{"compound": "bare a-InGaZnO₄ surface", "system": "Cl atom (bonded to Ga of the surface) of reacted SiH2Cl2 (split into ClH2Si (on O and Zn) and Cl (on Ga)), coverage 0.86 per nm²", "method": "PBEsol ΔSCF on r²SCAN+rVV10 geometries", "remark": "its lab check passed, but had no case like this; one small patch, and a learned potential made the glass; other products may be lower", "Cl 2p3/2 core-level binding energy (CLBE, from the surface's pre-adsorption vacuum level, aligned to one measured peak) [eV]": 204.67}
{"compound": "amorphous In-Zn oxide (In:Zn = 2:1)", "system": "In atom (bonded to 6 O at 2.14 to 2.39 Å), defect-free, quenched sample 2", "method": "LAK on r²SCAN geometries", "remark": "such values missed their lab check, which had only other elements; a learned potential made the glass", "indium-115 quadrupolar coupling C_Q [MHz]": 218}
{"compound": "Ag (elemental silver)", "space_group": "Fm-3m, cubic", "system": "1/6[11-2](111) slip", "method": "r²SCAN", "remark": "not checked against measurements", "unstable stacking energy, atoms relaxed only perpendicular to the fault plane [mJ/m²]": 103, "fraction of the full slip at which the generalized stacking fault energy peaks, relaxed only along the normal": 0.52, "ideal shear strength (atoms relaxed only normal to the slip plane) [GPa]": 1.89, "γ-surface energy at the full slip vector, atoms relaxed only perpendicular to the slip plane [mJ/m²]": 20.4}
{"compound": "amorphous SiO₂ with 4.1×10¹⁴ OH/cm²", "system": "tris(acetylacetonato)iridium adsorbed on a full inhibitor layer of (dimethylamino)trimethylsilane (bound by SiMe3(NMe2) + H* → SiC3H9* + C2H7N; 2.8 per nm²), less one molecule per cell,, 1.45 nm² cell", "method": "HSE06-D3(BJ)//r²SCAN+rVV10", "remark": "not checked against measurements; one patch of a glass that a learned potential made; the slab has a lower form", "E_ads of the molecule (negative = bound) [eV]": -0.90}
{"compound": "CH₂C(CH)O adsorbed on the Ru(10-11) surface", "method": "rev-vdW-DF2", "net atoms-in-molecules (AIM) charge of the adsorbate [e]": -0.92, "work function change upon adsorption at one adsorbate per 0.93 nm² [eV]": -0.32, "top harmonic vibrational frequency of the adsorbed species [1/cm]": 3068}
{"compound": "aqueous cleavage of the Si-O bond of Si(CH2SiH3)(OH)2-OSiH3 (a cluster model of a low-k film or a silane's monolayer) by HF2⁻", "system": "3 further explicit waters, etchant at 1 mol/L, associative path", "method": "ωB97M-V/SMD//B3LYP-D4", "remark": "this method missed its lab check", "Gibbs free energy of the reactant complex relative to the separated reactants at 25 °C [kJ mol⁻¹]": 9.9, "first transition-state free energy with respect to infinitely separated reactants (silicon–fluorine bond formation and hydrogen transfer, 25 °C) [kJ mol⁻¹]": 60.5, "Gibbs free energy of the first intermediate (adduct) relative to the separated reactants at 25 °C [kJ mol⁻¹]": 33.5, "Gibbs free energy of TS2 (3 H transfers) relative to the separated reactants at 25 °C [kJ mol⁻¹]": 78.1, "Gibbs free energy of the second intermediate (adduct) relative to the separated reactants at 25 °C [kJ mol⁻¹]": 40.3, "G_rel of the 3rd TS (Si–O bond scission with H transfer, T = 25 °C, zero at isolated reactants) [kJ mol⁻¹]": 54.2}
{"compound": "NiAl (CsCl prototype), Σ3 (112)[1-10] symmetric tilt grain boundary, Ag on Al site", "system": "substituting for Al 1.3 Å from the boundary plane, one solute atom per 0.80 nm²", "method": "r²SCAN", "remark": "not checked against measurements", "segregation energy E_seg (zero: solute substituting in bulk NiAl, negative: bound) [eV]": -0.40}
{"compound": "formation of SiH₃SiH₂SiH₂* and HF* from Si₃H₈* and F* on the Si-terminated (011) facet of IrSi (unit cell with b < a < c)", "method": "rev-vdW-DF2", "remark": "not checked against measurements; an adsorbate has partly split", "ΔE_rxn (species adsorbed separately) [eV]": -0.46}
{"compound": "reaction H2* → 2 H* on Al-terminated θ-CuAl2(001) precovered with 9.6 Cl per nm²", "system": "1.46 nm² cell", "method": "RPBE//rev-vdW-DF2", "remark": "the layer has a lower arrangement that the search missed; the saddle has no imaginary mode on a rigid slab; the surface itself rearranges; may include a further rebuilding of the surface; DFT didn't follow the whole path", "apparent activation energy relative to the gas-phase reactant [eV]": 1.20}
{"compound": "reaction Al(EtCp)Cl* → Al(EtCp)* + Cl* on Al/Ir-terminated IrAl(110)", "method": "optB88-vdW//rev-vdW-DF2", "remark": "this method puts whole depositions too far uphill", "ΔE_rxn (species adsorbed separately) [eV]": 0.49}
{"compound": "removal of one chlorine atom from an isolated B₂Cl₄ molecule to leave BCl₂BCl", "system": "parent molecule: diboron tetrachloride", "method": "B2GP-PLYP-D3(BJ)//ωB97X-D3(BJ)", "remark": "not checked against measurements", "bond cleavage energy at 0 K [eV]": 4.69}
{"compound": "PF* → F* + P* step on Si-terminated RhSi(011), a MnP-type structure indexed with b < a < c", "method": "optB88-vdW//rev-vdW-DF2", "remark": "not checked against measurements", "ΔE_rxn (species adsorbed separately) [eV]": -1.15}
{"compound": "gaseous CH3CH2CH2O", "method": "ωB97M-V//ωB97X-D3(BJ)", "remark": "not checked against measurements", "adiabatic electron affinity [eV]": 1.63}
{"compound": "fcc Ir bicrystal boundary of asymmetric tilt type, 49.1° about [111], plane pair (0 1 -1)/(-4 5 -1)", "method": "r²SCAN", "remark": "not checked against measurements", "γ_GB [J/m2]": 1.74}
{"compound": "H/Ge(110) surface, H-covered everywhere but the reaction site", "system": "reaction SiH2I2(g) → SiH2I* + I* (dissociative adsorption) at two bonded surface atoms (bare Ge and bare Ge), 1.36 nm² cell", "method": "RPBE//r²SCAN+rVV10", "remark": "not checked against measurements", "energy of adsorption before reaction, with negative values for bound states [eV]": 0.21, "energy change on going from the separated reactants to the product [eV]": -0.76}
{"compound": "a free-standing (100) film of 6 cation layers cut from non-polar orthorhombic (Pbcn) Hf0.5Zr0.5O2", "system": "indexed on a 4.9 × 5.7 × 5.2 Å cell, Hf and Zr in alternate planes, with 2 H2O taken up on each face per 30 Å² cell", "method": "r²SCAN+rVV10", "remark": "not checked against measurements", "expansion (+) or contraction (−) of the 1–2 cation layer spacing relative to bulk (numbering starts at the outermost layer, both faces averaged) [%]": 0.2, "expansion (+) or contraction (−) of the 2–3 cation layer spacing relative to bulk (numbering starts at the outermost layer, both faces averaged) [%]": -0.1, "expansion (+) or contraction (−) of the 3–4 cation layer spacing relative to bulk (numbering starts at the outermost layer, both faces averaged) [%]": 0.0}
{"compound": "a Si dangling bond (backed by three N) near the interface of Si3N4 on the polar faces of Al0.25Ga0.75N", "system": "1.0 Å into the amorphous Si3N4 from interface 2, the N face, (000-1), of Al0.25Ga0.75N against Si3N4, total charge 0, reaction: Si• + H2O → Si-OH + H", "method": "r²SCAN + transition-state theory with a kT/h prefactor", "remark": "one path at one site in one model; the released atom ends up bonded, not free; not checked against measurements", "log₁₀ of the forward reaction rate (s⁻¹) including zero-point energy at 125 °C": 1.1, "log₁₀ of the forward reaction rate (s⁻¹) including zero-point energy at 400 °C": 6.2, "common logarithm of the zero-point-corrected back-reaction rate in s⁻¹ at 125 °C": 4.1, "common logarithm of the zero-point-corrected back-reaction rate in s⁻¹ at 400 °C": 7.9}
{"compound": "dimer-reconstructed Si(100)-(2×1) surface with each dimer atom capped by one Cl", "system": "etch step H(g) → H (on its neighbour Si), with the surface's Si-Si parted (the first reaction of H• near the Si-Si back bond of (*Si)2(*SiCl)SiCl), 1.18 nm² cell", "method": "r²SCAN+rVV10", "remark": "the saddle may be that of another motion", "zero-point energy contribution to the activation energy from the adsorbed state [eV]": 0.01, "ΔZPE‡ (separated reactants → TS) [eV]": 0.04}
{"compound": "third intermediate in the aqueous cleavage of the Si-O bond of Si(OSiH3)(OH)2-OSiH3 (a cluster model of SiO2) by HF with H3O⁺", "system": "3 further explicit waters, etchant at 1 mol/L, its parts already together, associative path; at this point: adduct", "method": "ωB97M-V/SMD//B3LYP-D4", "WBI(Si–O_leaving)": 0.37, "partial charge on the central Si from IAO population analysis [e]": 1.93, "charge of the departing O atom in the intrinsic atomic orbital basis [e]": -0.83, "Wiberg bond order of the new Si–F bond": 0.53}
{"compound": "Ga₂O₃ in the amorphous state", "system": "O atom (bonded to 3 Ga; 3.11 Å from the defect) at an O vacancy (charge 0; the missing O was bonded to 3 Ga; nearest metals Ga at 1.4 Å, Ga at 1.5 Å, Ga at 2.3 Å, Ga at 3.2 Å and Ga at 3.6 Å)", "method": "r²SCAN", "remark": "not checked against measurements; a learned potential made the glass; with the core hole its sign may differ", "initial-state O 1s core-level binding energy shift relative to the O average in the defect-free film [eV]": -0.68, "initial-state oxygen 1s core-electron binding energy minus that of the same atom without the defect [eV]": -0.31}
{"compound": "Br substituting for one Si atom at a depth of 3.0 Å in Co/Si-terminated CoSi(100)", "method": "rev-vdW-DF2", "signed vertical distance of Br above the clean slab's top atoms [angstrom]": -2.78, "deviation of the bromine atom from the regular lattice position [angstrom]": 0.21, "minimum Br–Co interatomic distance [angstrom]": 2.28, "minimum Br–Si interatomic distance [angstrom]": 2.78, "Bader charge on Br [e]": -0.30, "maximum host-atom displacement Δr_max [angstrom]": 0.44}
{"compound": "gaseous Zn(NH2)", "system": "name: amidozinc", "method": "ωB97M-V//ωB97X-D3(BJ)", "Zn 4s contribution to the orbital occupied by the extra electron at the optimized anion geometry [%]": 61, "N 2p contribution to the orbital occupied by the extra electron at the optimized anion geometry [%]": 20, "N 2s contribution to the orbital occupied by the extra electron at the optimized anion geometry [%]": 4, "share of the attached electron's orbital in the relaxed anion not accounted for by the isolated atoms' occupied shells [%]": 14, "r_rms of the extra electron's orbital in the relaxed anion [angstrom]": 2.2}
{"compound": "monoclinic ZrO₂ (P21/c) missing 3.12% of its O atoms, with the resulting vacancies uncompensated", "system": "clamped to the polar phase's (001) plane at 0% biaxial strain, in its own lowest orientation, Zr32O62 cell", "method": "r²SCAN", "remark": "not checked against measurements", "average clamped static dielectric constant": 20.6, "zero-frequency out-of-plane permittivity, strain-clamped, with the long axis along the film normal and an in-plane twofold axis": 16.9, "mean high-frequency relative permittivity": 5.49, "smallest principal component of the clamped static dielectric tensor": 16.6, "second-largest principal static permittivity at constant strain": 22.2, "ε_max^S (static, largest principal value)": 22.9}
{"compound": "gaseous Ir(Me-amd)(CO)⁺", "system": "doublet, cation of: carbonyl(N,N'-dimethylacetamidinato)iridium", "method": "ωB97X-D3(BJ)", "Ir Hirshfeld charge [e]": 0.34, "Hirshfeld charge on the N,N'-dimethylacetamidinato ligand [e]": 0.54, "Hirshfeld partial charge on the carbonyl (CO) ligand [e]": 0.12, "net Hirshfeld spin population at the Ir site": 0.63, "Hirshfeld spin population on the N,N'-dimethylacetamidinato ligand": 0.39, "Hirshfeld N_α − N_β for the carbonyl ligand": -0.01}